Calculated properties

At the r²SCAN level, Zr₂GaN (R3m) shows a volume of 16 Å³/atom.